Calculated properties

| compound | space group | case | method | remark | result |
|---|---|---|---|---|---|
| FeCoGaSi | F-43m | (1 1 0) facet, 3.9 Å thin film | HSE06 | doubtful: it includes the strain energy of another functional's geometry | surface energy γ 0.60 J m-2 |
| Nb6Mo5Ru | Immm | (0 0 1) facet, 20.3 Å thin film | MS-PBEl | - | DOS within ~0.2 eV of E_F 0.692 states/eV per atom |
| ScAlAs2S8 | P-4 | - | r2SCAN | - | calculated energy gap 1.67 eV |
| TaPt | Pmma | (001) surface, 19.9 Å film | MVS | - | work function 3.89 eV |